[HSE06 on r2SCAN geometries] amorphous InGaZnO4 of low density (5.24 g/cm³), O vacancy holding one H (charge 0; as H on metal; the missing O was bonded to 2 Ga and 1 Zn; nearest metals Ga at 1.7 Å, Ga at 1.8 Å, Zn at 3.1 Å, Zn at 3.4 Å and In at 3.8 Å) (remark: not checked against measurements; a learned potential made the glass; this form is never the stable one in HSE06): rms EPR linewidth ΔB_rms (whole pattern, In, Ga and H hyperfine structure) = 125.7 mT, standard deviation of the full EPR spectrum due to In, Ga and H hyperfine splittings excluding the largest-contributing nucleus = 77.4 mT, participation ratio (PR) of the spin density as a fraction of a roughly 170-atom cell = 0.035